Simulation summary

Within PBEsol, tetragonal intermetallic W3Mo2 (I4/mmm) (remark: doubtful) is found to have a density of states within about 0.4 eV of the Fermi level of 0.528 states/eV per atom.
Within PBE, a neutral native Pt interstitial in monoclinic platinum palladium telluride PtPdTe4 (P2/m) (24 atoms/cell) is found to have a density of states within about 0.4 eV of the Fermi level of 0.444 states/eV per atom.
trigonal tantalum niobium vanadium nitride Ta3Nb2VN6 (P321) was studied in vdW-DF-cx, where its density of states within about 0.4 eV of the Fermi level equals 0.158 states/eV per atom.
Substitutional Li on the Mg site in cubic intermetallic MgIn3 (Pm-3m) (1/8 substitution) was studied in PBE (remark: doubtful), where its density of states within about 0.4 eV of the Fermi level equals 0.429 states/eV per atom.
monoclinic PdPt3GeSi3 (Pm) was studied in RPBE, where its density of states within about 0.4 eV of the Fermi level equals 0.253 states/eV per atom.
Substitutional O on the C site in trigonal tantalum tungsten carbide TaWC (P3m1) (1/9 substitution) was studied in SCAN, where its density of states within about 0.4 eV of the Fermi level equals 0.379 states/eV per atom.
Within PBEsol, a neutral P vacancy defect in triclinic In4N2PSb (P1) (32 atoms/cell) is found to have a density of states within about 0.4 eV of the Fermi level of 0.167 states/eV per atom.
A neutral H interstitial in cubic molybdenum cobalt silicide MoCoSi (F-43m) (24 atoms/cell) was studied in PBEsol (remark: doubtful), where its density of states within about 0.4 eV of the Fermi level equals 0.918 states/eV per atom and its spin polarisation near the Fermi level equals 19.23 %.
Cu substituting for Fe in FeCo2Ni (P4/mmm) (12.5% Cu) was studied in PW91, where its density of states within about 0.4 eV of the Fermi level equals 1.016 states/eV per atom, its spin polarisation near the Fermi level equals -45.57 %, its net spin moment of the cell equals 47.92 μB and its largest spin moment on one atom equals 2.624 μB.
Within PBEsol, substitutional Sn on the Sb site in tetragonal lanthanum bismuth antimonide La4BiSb (I4mm) (1/5 substitution) is found to have a density of states within about 0.4 eV of the Fermi level of 1.220 states/eV per atom.
Within PBEsol, neutral Si on the W site (site 2 of 3) in trigonal WSiC2 (P3m1) (48 atoms/cell) is found to have a density of states within about 0.4 eV of the Fermi level of 0.341 states/eV per atom.
Substitutional vanadium on the Si site in trigonal TaSiC2 (P3m1) (1/9 substitution) was studied in LDA, where its density of states within about 0.4 eV of the Fermi level equals 0.373 states/eV per atom.